DFT results

Formula & Space group & Theory & Remark & Formation energy from the elements [eV atom⁻¹] \\
\hline
In$_{2}$Al$_{4}$Sb$_{3}$As$_{3}$ & P3m1 & MACE-MPA-0 (machine-learned potential) & - & -0.2 \\
Zr$_{4}$AuAg & P4/mmm & r2SCAN meta-GGA & - & -0.3 \\
SrZrSi$_{2}$O$_{7}$ & C2 & BLYP & doubtful: it includes the strain energy of another functional's geometry & -3.2 \\
W$_{3}$B$_{2}$ & P4/mbm & r2SCAN meta-GGA & - & -0.3 \\
Cd$_{2}$ScGe & P4/mmm & DFT-LDA & - & -0.4 \\
Mg$_{4}$AgPt$_{3}$Sb$_{4}$ & P-43m & GGA-PBEsol & - & -0.6 \\
Hf2Ti3Pt & R-3m & WC & doubtful: it includes the strain energy of another functional's geometry & -0.4 \\
Ga$_{3}$PAs$_{2}$ & P3m1 & PET-OMAD-S (machine-learned potential) & - & -0.3 \\
MgBiSbF$_{8}$ & Cm & LAK & doubtful: it includes the strain energy of another functional's geometry & -3.0 \\
Be2Zn2STe3 & Pm & GGA-PBEsol & - & -0.5 \\
MnFePt2Ni4 & C222 & AM05 & doubtful: it includes the strain energy of another functional's geometry & -0.1 \\
RbYSnBr$_{6}$ & P312 & vdW-DF2 & doubtful: it includes the strain energy of another functional's geometry & -1.9 \\
HfIrPtNi & Pmmm & HSE06 hybrid DFT & - & -1.0 \\
Pb6SiO8 & F-43m & HSE06 hybrid DFT & - & -1.5 \\
Nb$_{2}$MoSi$_{6}$ & C222 & mBEEF & doubtful: it includes the strain energy of another functional's geometry & -0.4 \\
Ta$_{4}$Ni$_{5}$Ir$_{3}$ & C2/m & r2SCAN+rVV10 & - & -0.3 \\